Simulation summary

compound  space group  system  theory  remark  result
F occupying the oxygen site in amorphous 1:4:1 In-Ga-Zn oxide  -  site: O, original coordination: 2 Ga (1.82, 1.83 Å) + 1 Zn (2.02 Å), Fermi level: CBM, reference states: ½F2 and ½O2  HSE06 (relaxed in HSE06)  a learned potential made the glass; not checked against measurements; one site in one model; it settled at another place or with other bonds; includes a lasting rearrangement of the glass  formation energy (charge +1) -0.46 eV
SiH2I adsorbed on Co/Si-terminated CoSi(100) precovered with 1.9 (Cp) per nm²  -  1.56 nm² cell  rev-vdW-DF2  this method missed its lab check on clean surfaces  formation energy (against SiH4(g), HI(g) and H2(g)) -2.62 eV
atomic H adsorbed on Rh(211) precovered with 1.7 (Cp) per nm²  -  1.78 nm² cell  rev-vdW-DF2  this method missed its lab check on clean surfaces; the search may have missed a lower arrangement of the layer  formation energy (against H2(g)) -0.60 eV
interstitial H near the interface of amorphous La2O3 on amorphous SiO2  -  4.0 Å into the amorphous La2O3 from interface 1, bonded to 1 O at charge +2, bonded to 2 La at charge -1, Fermi level at the VBM of amorphous La2O3, against H2 molecules  r²SCAN  one site in one model; the H stays a proton, with its electrons on the stack's own atoms; a charge may be bound only by the small cell; not checked against measurements  formation energy (charge 0) 0.75 eV
CH3O adsorbed on Mo(110) already carrying 5.3 I adatoms per square nanometre  -  in-plane cell area 1.12 nm²  r2SCAN+rVV10//rev-vdW-DF2  the same calculation in rev-vdW-DF2 missed its lab check on clean surfaces; the layer rearranges into a higher form than its reference, and a lower one may exist  formation energy (against CH4(g), H2O(g) and H2(g)) -0.10 eV; change in adsorption energy from the clean surface (positive if weaker) 0.46 eV
interstitial oxygen near the HfSiO4/Si(001) heterointerface  -  0.8 Å into the Si from interface 2, the lower (001) face of Si against HfSiO4, bonded to 2 Si at charge 0, bonded to 1 Hf + 1 Si at charge -2, Fermi level at the VBM of Si, against O2 molecules  HSE06  one site in one model; includes a wider rearrangement of the stack; the defect moves or rebonds away from this site; its depth differs with its charge; not checked against measurements  formation energy (charge -2) -1.01 eV
interstitial O near the interface of SiO2 on 4H-SiC(11-20)  -  0.8 Å into the amorphous SiO2 from interface 1, bonded to 2 Si at charge +1, bonded to 2 Si at charge -2, Fermi level at the VBM of 4H-SiC, against O2 molecules  r²SCAN  one site in one model; the defect moves or rebonds away from this site; not checked against measurements  formation energy (charge 0) 0.54 eV
adsorbed H atom on H-precovered Ir(211), precoverage 5.5 × 10¹⁴ cm⁻²  -  in-plane cell area 1.09 nm²  r2SCAN+rVV10//rev-vdW-DF2  the same calculation in rev-vdW-DF2 missed its lab check on clean surfaces  formation energy (against H2(g)) -0.58 eV; change in adsorption energy from the clean surface (positive if weaker) 0.33 eV
RhSi  Pnma  neutral Rh vacancy, rich limits set by the pure elements or spontaneous vacancies, ignoring other compounds  RPBE on r2SCAN geometries  not checked against measurements  formation energy (Rh-rich) 2.72 eV; formation energy (Si-rich) 1.14 eV
Si vacancy defect near the (001) Si/Si2N2O interface  -  0.9 Å into the Si from interface 2, at a site bonded to 1 N + 1 O + 2 Si, Fermi level at the VBM of Si, against Si  r²SCAN  one site in one model; a broken-symmetry spin state; not checked against measurements  formation energy (charge 0) 2.54 eV
Hf_Si near the HfO2/Si(001) interface  -  8.1 Å into the Si from interface 2, the lower (001) face of Si against HfO2, at a site bonded to 4 Si, Fermi level at the VBM of Si, against hcp Hf and Si  HISS  one site in one model; a hybrid's energy for a metal is a doubtful reference; not checked against measurements  formation energy (charge 0) 2.73 eV
acac adsorbed on Al-terminated Ni2Al3(10-11)  -  acac: acetylacetonate  RPBE//rev-vdW-DF2  the same calculation in rev-vdW-DF2 missed its lab check  formation energy (against CH4(g), H2O(g) and H2(g)) 4.37 eV
O vacancy near the interface of SiO2 on Si3N4 (model 2)  -  a-SiO2 side, 1.3 Å from interface 1, site with 2 Si nearest neighbors, Fermi level at the valence band maximum of a-Si3N4, O2 molecule reference  HSE06  one site in one model; not checked against measurements  formation energy (charge 0) 5.87 eV
O interstitial near the amorphous Al2O3/amorphous In3GaZn2O8 interface  -  1.5 Å into the amorphous Al2O3 from interface 2, bonded to 2 O in charge +2 and to 2 Al + 1 Ga in charge -2, E_F at the VBM of amorphous In3GaZn2O8, vs. O2 molecules  HISS  one site in one model; not checked against measurements  formation energy (charge 0) 0.93 eV
germanium vacancy close to the interface between SiO2 and Si0.75Ge0.25(001) strained to the Si lattice constant  -  interface 2, 4.7 Å on the Si0.75Ge0.25 side, 1 Ge + 3 Si coordination at the site, E_F = E_V of Si0.75Ge0.25, vs. Ge  r²SCAN  one site in one model; a nearby site is lower; a lower state of another sort isn't counted; not checked against measurements  formation energy (charge 0) 3.48 eV
self-trapped holes (a peroxide at charge +2) in amorphous Ga-Zn oxide (Ga:Zn = 1:5)  -  localized within a few Å of a VBM O site, initially bonded to Ga (1.89 Å), Zn (2.02 Å), Zn (2.08 Å) and Zn (2.16 Å), E_F = E_CBM, vs. the perfect film  HSE06  a learned potential made the glass; not checked against measurements, and a related check on crystals missed; one site in one model  formation energy (charge +2) 3.02 eV
V_O defect in the interface region of a-La2O3 on a-HfO2  -  with the Fermi level at the a-La2O3 VBM and O2 molecules as reference state, 0.5 Å into a-HfO2 from interface 1, bonds to 2 hafnium and 2 lanthanum  r²SCAN  one site in one model; not checked against measurements  formation energy (charge +1) 3.60 eV; formation energy (charge 0) 6.60 eV; formation energy (charge -1) 10.11 eV; formation energy (charge -2) 13.85 eV
adsorbed CH2N on the Si-terminated (110) surface of Mo3Si at a preadsorbed Si coverage of 17.7 atoms nm⁻²  -  in-plane cell area 1.35 nm²  rev-vdW-DF2  this method missed its lab check on clean surfaces; the surface itself rearranges; the layer rearranges into a higher form than its reference, and a lower one may exist; the search may have missed a lower arrangement of the layer  formation energy (against CH4(g), NH3(g) and H2(g)) 0.91 eV; change in adsorption energy from the clean surface (positive if weaker) -0.06 eV
indium vacancy near the interface between Al2O3 and As-terminated In0.5Ga0.5As(001)  -  2.3 Å into the In0.5Ga0.5As from interface 2, the lower As-terminated (001) face of In0.5Ga0.5As against Al2O3, at a site bonded to 4 As, Fermi level at the VBM of In0.5Ga0.5As, against tetragonal In  HSE06  one site in one model; includes a wider rearrangement of the stack; a hybrid's energy for a metal is a doubtful reference; not checked against measurements  formation energy (charge -2) 3.72 eV; formation energy (charge -3) 4.98 eV
Ga interstitial near the amorphous Al2O3/amorphous InGa3Zn2O8 interface  -  2.3 Å into the amorphous InGa3Zn2O8 from interface 1, bonded to 4 O at charge +3, Fermi level at the VBM of amorphous InGa3Zn2O8, against α-Ga  HSE06  one site in one model; includes a wider rearrangement of the stack; not converged with the cell's size; an unsure charge correction; a hybrid's energy for a metal is a doubtful reference; not checked against measurements  formation energy (charge +3) -9.25 eV
SiHCl2 adsorbed on Si-terminated IrSi(011) (axes b < a < c) precovered with 2.5 CH2CHCH2 per nm²  -  in-plane cell area 1.57 nm²  rev-vdW-DF2  this method missed its lab check on clean surfaces  formation energy (against HCl(g), SiH4(g) and H2(g)) -2.84 eV
gallium on the aluminum site near the interface of a-Al2O3 on a-InGaZnO4  -  2.0 Å into the amorphous Al2O3 from interface 2, at a site bonded to 4 O, Fermi level at the VBM of amorphous InGaZnO4, against α-Ga and fcc Al  HSE06  one site in one model; a hybrid's energy for a metal is a doubtful reference; not checked against measurements  formation energy (charge 0) 3.04 eV
O interstitial near the amorphous Al2O3/amorphous SiO2 interface  -  0.7 Å into the amorphous SiO2 from interface 2, bonded to 1 Al + 1 Si at charge +1, bonded to 1 Al + 1 Si at charge -2, Fermi level at the VBM of amorphous Al2O3, against O2 molecules  r²SCAN  one site in one model; the defect moves or rebonds away from this site; not checked against measurements  formation energy (charge +1) 1.70 eV
hydrogen at an interstitial site near the junction of orthorhombic-phase Hf0.5Zr0.5O2(100) and amorphous Al2O3  -  3.5 Å into the amorphous Al2O3 from interface 1, bonded to 1 O at charge +1, bonded to 2 Al at charge -1, Fermi level at the VBM of orthorhombic Hf0.5Zr0.5O2, against H2 molecules  r²SCAN  one site in one model; not checked against measurements  formation energy (charge 0) 2.40 eV; formation energy (charge -1) 4.23 eV
CH3N(C)CHCHO(ads) on Co(0001)  -  -  RPBE//rev-vdW-DF2  the same calculation in rev-vdW-DF2 missed its lab check  formation energy (against CH4(g), NH3(g), H2O(g) and H2(g)) 6.76 eV
interstitial H near the interface of Al2SiO5 on GaN(0001)  -  3.9 Å into the GaN from interface 1, the Ga face, (0001), of GaN against Al2SiO5, bonded to 1 N at charge +1, bonded to 3 Ga at charge -1, Fermi level at the VBM of GaN, against H2 molecules  r²SCAN  one site in one model; the H stays a proton, with its electrons on the stack's own atoms; not checked against measurements  formation energy (charge 0) 2.68 eV
F_O in amorphous Ga-Zn oxide (Ga:Zn = 5:1)  -  at an O site with original Ga–O bond lengths of 1.81, 1.87 and 1.96 Å, E_F at the CBM, referenced to ½F2 and ½O2  DD-PBE0  a learned potential made the glass; not checked against measurements; one site in one model  formation energy (charge +1) 0.32 eV
CH3N(CH2)CH2 adsorbed on the Al-terminated NiAl(100) surface  -  -  optB88-vdW//rev-vdW-DF2  the same calculation in rev-vdW-DF2 missed its lab check  formation energy (against CH4(g), NH3(g) and H2(g)) 0.99 eV
arsenic vacancy near the interface between HfO2 and Ga-terminated GaAs(001)  -  4.7 Å into the GaAs from interface 1, the upper cation-terminated (001) face of GaAs against HfO2, at a site bonded to 4 Ga, Fermi level at the VBM of GaAs, against grey As  r²SCAN  one site in one model; not checked against measurements  formation energy (charge +3) 3.98 eV; formation energy (charge +2) 3.71 eV; formation energy (charge +1) 3.21 eV; formation energy (charge 0) 3.66 eV
N2 as a molecular interstitial in an amorphous oxide with cation composition Ga:Zn = 1:1  -  average over void-adjacent sites, E_F = E_C, referenced to gas-phase N2  HSE06  a learned potential made the glass; not checked against measurements; without dispersion  formation energy (charge 0) 1.22 eV
interstitial O near the interface of amorphous HfO2 on amorphous In2O3  -  0.3 Å into the amorphous HfO2 from interface 2, bonded to 1 Hf + 2 O at charge +2, bonded to 3 Hf at charge -2, Fermi level at the VBM of amorphous In2O3, against O2 molecules  HSE06  one site in one model; not converged with the cell's size; its depth differs with its charge; not checked against measurements  formation energy (charge -1) 2.78 eV
C2H5* on Ru(0001) bearing 1.9 pre-adsorbed 1,3-cyclohexadiene (chd) molecules per nm²  -  1.59 nm² cell, chd: 1,3-cyclohexadiene  r2SCAN+rVV10//rev-vdW-DF2  the same calculation in rev-vdW-DF2 missed its lab check on clean surfaces  formation energy (against CH4(g) and H2(g)) 0.97 eV